Simulation summary

formula & symmetry & theory & remark & result \\
\hline
Cs2Na2MgZnO4 & C2 & r2SCAN-L & - & mixing energy relative to CsNaZnO$_{2}$ and CsNaMgO$_{2}$ in the C2/c structure -2.886 meV/atom \\
ZnCu$_{3}$O$_{4}$ & Pm$\bar{3}$m & rVV10 & - & bulk modulus B 173 GPa \\
Sr$_{2}$Ca$_{2}$Mg$_{2}$Sb$_{2}$AsP & Cm & r2SCAN+D3(BJ) & - & average volume per atom 28.0 A^3/atom \\
GaB$_{3}$As$_{2}$BiSb & Cm & PET-OMat-S (machine-learned potential) & - & bulk modulus B 77 GPa \\
CuBi2CrO6 & C2/m & r²SCAN & - & lowest zone-centre optic mode frequency (negative when imaginary) -58.24 1/cm \\
RaSrSeTe & R3m & PET-MAD-S 1.6 (machine-learned potential) & - & elastic tensor component C$_{44}$ 25.09 GPa; VRH Poisson's ratio 0.275; isotropic aggregate V$_{P}$ 3.204 km s⁻¹; aggregate shear-wave velocity V$_{S}$ 1.785 km s⁻¹; Debye temperature from elastic wave velocities 175.0 K \\
MoRuNiAl & F$\bar{4}$3m & PET-OMat-S (machine-learned potential) & without LO-TO splitting & ω$_{max}$(Γ) 295 1/cm \\
Zn2LaInSi & I4mm & r²SCAN & - & calculated electronic band gap 0.00 eV \\